DFT results

Calculations on the (1 1 0) surface plane of boron nitride [F-43m] (8.9-Å-thick slab) with DFT-PBEsol yield a surface energy per unit area of 3.2 J m-2. With PET-OMat-S (machine-learned potential), we obtain for the (1 0 0) surface plane of Mn1 Mo1 [Cmmm] (10.9-Å-thick slab) a surface energy per unit area of 2.7 J m-2. Calculations on the (11-20) surface plane of Ag2 Cl5 Na3 [R-3m] (4.0-Å-thick slab) with PET-MAD-S 1.6 (machine-learned potential) yield a surface energy per unit area of 0.2 J m-2. Calculations on the (11-20) surface plane of O3-type sodium cobalt oxide (5.8-Å-thick slab) with r2SCAN+rVV10 yield a surface energy per unit area of 2.2 J m-2. With PBEsol+D3, we obtain for the (001) surface of orthorhombic BaCl2 [Pnma] (18.7 Å film) (remark: doubtful: it includes the strain energy of another functional's geometry) a surface energy per unit area of 0.4 J m-2. Calculations on the (0001) surface plane of Nb3 S4 [P6<sub>3</sub>/m] (8.4-Å-thick slab) with DFT-r2SCAN yield a surface energy per unit area of 1.2 J m-2. Calculations on the (11-20) surface plane of bismuth antimonide [R3m] (6.6-Å-thick slab) with PET-MAD-S 1.6+D3(BJ) (machine-learned potential) yield a surface energy per unit area of 0.7 J m-2. Calculations on the (001) surface of rock-salt ScBi [Fm-3m] (14.9 Å film) with DFT-PBEsol yield a surface energy per unit area of 0.6 J m-2. With SevenNet-0 (machine-learned potential), we obtain for the (010) surface of AgCu4Al5 [Cm] (6.1 Å film) a surface energy per unit area of 1.0 J m-2. With PET-OMat-S (machine-learned potential), we obtain for the (11-20) surface of ZrTiN2 [P-6m2] (7.6 Å film) a surface energy per unit area of 2.1 J m-2. With PET-OMAD-S (machine-learned potential), we obtain for the (11-20) surface plane of Au1 Ga1 Se1 Te1 [R3m] (6.4-Å-thick slab) a surface energy per unit area of 0.2 J m-2. With DFT-PBE, we obtain for the (11-20) surface plane of Al1 Bi1 Ga1 Sb1 [R3m] (6.7-Å-thick slab) a surface energy per unit area of 0.4 J m-2. Calculations on the (11-20) surface plane of C1 Ge1 Si2 [R3m] (5.1-Å-thick slab) with PET-MAD-S 1.6 (machine-learned potential) yield a surface energy per unit area of 0.9 J m-2. With DFT (LDA), we obtain for the (010) surface of TiPdSi2 [Pmc21] (14.3 Å film) (remark: doubtful: it includes the strain energy of another functional's geometry) a surface energy per unit area of 1.8 J m-2. Calculations on the (1 1 0) surface plane of Ge1 La1 Pt1 [I4<sub>1</sub>md] (4.6-Å-thick slab) with WC (remark: doubtful: it includes the strain energy of another functional's geometry) yield a surface energy per unit area of 1.1 J m-2. With WC, we obtain for the (010) surface of TiNbSi2 [Cmmm] (4.5 Å film) (remark: doubtful: it includes the strain energy of another functional's geometry) a surface energy per unit area of 1.4 J m-2. With DFT-PBEsol, we obtain for the (10-11) surface plane of GST124 [R-3m] (7.3-Å-thick slab) a surface energy per unit area of 0.4 J m-2. With DFT-PBE, we obtain for the (11-20) surface of YGa2 [P6/mmm] (6.3 Å film) a surface energy per unit area of 1.2 J m-2. With DFT-PBE, we obtain for the (1 0 0) surface plane of Co1 Ni1 Si4 [C2/m] (12.4-Å-thick slab) a surface energy per unit area of 1.3 J m-2. Calculations on the (11-20) surface of RuIr [R-3m] (4.1 Å film) with DFT-PBE yield a surface energy per unit area of 2.8 J m-2. Calculations on the (10-10) surface plane of wurtzite magnesium oxide (14.3-Å-thick slab) with r2SCAN+rVV10 (remark: doubtful: it includes the strain energy of another functional's geometry) yield a surface energy per unit area of 1.6 J m-2. Measurements on MgO (Fm-3m) find a mean surface energy of 1 J/m² (298 K). Calculations on the (1 1 0) surface plane of α-tantalum (7.0-Å-thick slab) with CHGNet 0.3.0 (machine-learned potential) yield a surface energy per unit area of 1.9 J m-2. Experiment gives Ta (Im-3m) a mean surface energy of 2.5 J/m² (at the melting point). Calculations on the (11-20) surface plane of Ag1 Au1 I2 [R3m] (6.8-Å-thick slab) with PET-MAD-S 1.6 (machine-learned potential) (remark: doubtful: the cells may differ in a second way, such as a distortion that only some of them made, so their differences needn't come from the stated change) yield a surface energy per unit area of 0.0 J m-2. Calculations on the (1 1 0) surface plane of Al1 In1 Sb2 [I-42d] (9.0-Å-thick slab) with DFT-PBEsol yield a surface energy per unit area of 0.5 J m-2. Calculations on the (010) surface of Ba2LaNbO6 [C2/m] (12.3 Å film) with DFT-PBEsol (remark: doubtful: it includes the strain energy of another functional's geometry) yield a surface energy per unit area of 1.1 J m-2. With DFT-r2SCAN, we obtain for the (10-10) surface of hcp Hf [P63/mmc] (8.2 Å film) (remark: doubtful: it includes the strain energy of another functional's geometry) a surface energy per unit area of 2.1 J m-2. With spline MEAM (force field), we obtain for the (1 1 0) surface plane of body-centered cubic molybdenum (20.1-Å-thick slab) a surface energy per unit area of 2.6 J m-2. In experiments on Mo (Im-3m), the mean surface energy is 2.6 J/m². Calculations on the (11-20) surface of δ-WN [P-6m2] (7.1 Å film) with MACE-MPA-0 (machine-learned potential) yield a surface energy per unit area of 2.2 J m-2. With DFT-PBEsol, we obtain for the (1 1 0) surface plane of Ge2 Si2 Ti1 W1 [F222] (4.1-Å-thick slab) a surface energy per unit area of 2.0 J m-2. Calculations on the (1 0 0) surface plane of rutile-type silica (8.4-Å-thick slab) with DFT-PBE (remark: doubtful: it includes the strain energy of another functional's geometry) yield a surface energy per unit area of 1.0 J m-2. Experimentally, SiO2 (amorphous) has a mean surface energy of 0.26 J/m² (296 K, total surface energy, anhydrous, heat of solution). Calculations on the (110) surface of zinc-blende CdTe [F-43m] (11.7 Å film) with DFT-PBE yield a surface energy per unit area of 0.2 J m-2. Calculations on the (11-20) surface of InGaTe2 [R-3m] (4.2 Å film) with RPBE yield a surface energy per unit area of 0.0 J m-2.